We ran PET-OMat-S (machine-learned potential) on Mn$_{6}$FeCo$_{5}$ [Immm] (remark: without LO-TO splitting) and found that its highest zone-center phonon is 292 cm-1. When YNbN$_{2}$O [Pmc2$_{1}$] is calculated with DFT-PBEsol (remark: without LO-TO splitting), the highest zone-center phonon is 851 cm-1. When Cs$_{2}$N$_{3}$Br [P4/mbm] is calculated with MACE-MPA-0 (machine-learned potential) (remark: without LO-TO splitting), the highest zone-center phonon is 2285 cm-1. When Ca3Cu4Si2 [C2/m] is calculated with PET-OMat-S (machine-learned potential) (remark: without LO-TO splitting), the highest zone-center phonon is 311 cm-1. When Zr$_{2}$Sn$_{2}$S$_{7}$Se [Pm] is calculated with rVV10 (remark: without LO-TO splitting), the highest zone-center phonon is 311 cm-1. We ran PET-OMat-S (machine-learned potential) on BaIr$_{8}$P$_{4}$ [I4/m] (remark: without LO-TO splitting) and found that its highest zone-center phonon is 480 cm-1. When Co2PtPd [P4/mmm] is calculated with EAM (force field) (remark: without LO-TO splitting), the highest zone-center phonon is 254 cm-1. We ran SevenNet-0 (machine-learned potential) on TiNb$_{2}$V [F$\bar{4}$3m] (remark: without LO-TO splitting) and found that its highest zone-center phonon is 135 cm-1.